Calculated properties

## the reaction Ru(C6H6)(chd)* → Ru(C6H6)* + chd* on Ru(0001) precovered with 7.5 O per nm², 1.59 nm² cell, chd: 1,3-cyclohexadiene
RPBE//rev-vdW-DF2 results
remark: the reactant is unbound in this method, so this means little
activation barrier from the adsorbed reactant: 3.74 eV

## rutile (titania), missing Ti atom (V_Ti), charge 0, spin 1, about C1 symmetry, nucleus: Ti with 6 O at 1.80 to 2.06 Å, 4.04 Å from the atom with the most spin
r2SCAN on HSE06 geometries results
remark: the state is in doubt
net spin on the atom (in its Voronoi cell): 0.001 electrons

## diamond cubic Si (space group Fd-3m), N on Si's site, charge +1, no free-carrier scattering
PBEsol (partly with r2SCAN force constants) + T-matrix and Boltzmann transport results
remark: the same calculation in r2SCAN missed its lab check on dopants that give free carriers
lattice thermal conductivity at 300 K (1e17 defects/cm³): 131 W/(m K)
lattice thermal conductivity at 300 K (1e18 defects/cm³): 131 W/(m K)
lattice thermal conductivity at 300 K (1e19 defects/cm³): 126 W/(m K)
lattice thermal conductivity at 300 K (1e20 defects/cm³): 101 W/(m K)
lattice thermal conductivity at 300 K (1e21 defects/cm³): 60.4 W/(m K)

## aqueous-phase attack of the OH⁻ ion that cleaves the Si–N bond of Si(NH2)3-NHSi(NH2)3 (a cluster representing silicon nitride), 3 added explicit waters, c(etchant) = 1 mol/L, along the associative path
LC-ωPBE-D3(BJ)/SMD//B3LYP-D4 results
remark: this method missed its lab check
Gibbs energy of the reactant complex relative to the separated reactants (25 °C): 26.8 kJ/mol
Gibbs energy of the first transition state relative to the separated reactants (Si-O forms, 25 °C): 77.6 kJ/mol
Gibbs energy of the first intermediate relative to the separated reactants (adduct, 25 °C): 49.9 kJ/mol
Gibbs energy of the second intermediate relative to the separated reactants (adduct, 25 °C): 24.6 kJ/mol
Gibbs energy of the third transition state relative to the separated reactants (H transfer, 25 °C): 57.6 kJ/mol
Gibbs energy of the third intermediate relative to the separated reactants (adduct, 25 °C): 58.3 kJ/mol

## decomposition of adsorbed Ta(CH3CH(CH2)CH3)Cl4 into adsorbed TaCl4 and adsorbed CH3CH(CH2)CH3 on the Al-terminated (110) surface of Al3Ta
harmonic transition-state theory on r2SCAN+rVV10//rev-vdW-DF2 results
remark: the same calculation in rev-vdW-DF2 missed its lab check on barriers
log10 of the forward rate constant in s⁻¹ (200 °C): 5.2
log10 of the forward rate constant in s⁻¹ (300 °C): 6.5
log10 of the forward rate constant in s⁻¹ (400 °C): 7.5

## dissociation of adsorbed SiCl3F into SiCl3* and F* on Si-terminated CoSi2(111)
harmonic transition-state theory on rev-vdW-DF2 results
remark: this method missed its lab check on barriers
log10 of the forward rate constant in s⁻¹ (200 °C): -0.8
log10 of the forward rate constant in s⁻¹ (300 °C): 1.5
log10 of the forward rate constant in s⁻¹ (400 °C): 3.1
log10 of the backward rate constant in s⁻¹ (300 °C, per site at unit coverages): -3.1
log10 of the reaction probability per collision from the gas (300 °C): -11.6

## TS2 for Si–O bond cleavage in SiF3-OSi(OSiH3)3 (SiO2 cluster model) by aqueous HF2⁻, 3 further explicit waters, etchant at 1 mol/L, associative path; at this point: Si-F forms and H transfer
B3LYP-D4/C-PCM results
Si-O distance (bond to the leaving group): 1.695 Å
magnitude of the imaginary frequency: 43 cm-1
Si-F distance (forming bond): 2.791 Å
angle between the forming bond and the bond to the leaving group: 78 degrees

## the aqueous cleavage of the Si-N bond of Si(NH2)3-N(SiH3)2 (a cluster model of silicon nitride) by water (helped by NH4⁺), 3 further explicit waters, etchant at 1 mol/L, associative path
ωB97M-V/C-PCM//B3LYP-D4 results
remark: this method missed its lab check
Gibbs energy of the third intermediate relative to the separated reactants (adduct, 25 °C): 17.9 kJ/mol
Gibbs energy of the fourth transition state relative to the separated reactants (2 H transfers, 25 °C): 30.4 kJ/mol
Gibbs energy of the fourth intermediate relative to the separated reactants (adduct, 25 °C): -46.3 kJ/mol
Gibbs energy of the fifth intermediate relative to the separated reactants (adduct, 25 °C): 36.5 kJ/mol
Gibbs energy of the sixth transition state relative to the separated reactants (H transfer, 25 °C): 39.3 kJ/mol
Gibbs energy of the sixth intermediate relative to the separated reactants (adduct, 25 °C): 24.7 kJ/mol

## the reaction Al(CH3)3Br* → Al(CH3)2Br* + CH3* on Al-terminated γ-TiAl(110)
optB88-vdW//rev-vdW-DF2 results
remark: the same calculation in rev-vdW-DF2 missed its lab check
activation barrier from the adsorbed reactant: 0.69 eV

## clean (110) surface of molybdenum, tricarbonyl(cycloheptatriene)molybdenum adsorbed on a full inhibitor layer of butanethiol (bound by BuSH → C4H9S* + ½ H2; 5.9 per nm²), 1.54 nm² supercell
transition-state theory on optB88-vdW//r2SCAN+rVV10 results
remark: not checked against measurements; with estimated vibrations
log10 of the rate constant of molecular desorption in s⁻¹ (150 °C): 12.0

## O2 adsorbed on the Rh(111) surface precovered with 6.0 × 10^14 O atoms/cm², surface cell area 1.01 nm²
r2SCAN+rVV10//rev-vdW-DF2 results
remark: the same calculation in rev-vdW-DF2 missed its lab check on clean surfaces; an adsorbed state may be short-lived; the slab's lower magnetic state isn't used
change in adsorption energy from the clean surface (positive if weaker): 0.32 eV

## H3PO4 attack on a Ge(OH)2F-OGe(OH)3 cluster representing GeO2 with Ge–O bond rupture in aqueous medium, 3 added explicit waters, c(etchant) = 1 mol/L, along the associative path
B3LYP-D4/C-PCM results
remark: this method missed its lab check
Gibbs energy rise at 25 °C (between the two points that set ωB97M-V's barrier): 38.5 kJ/mol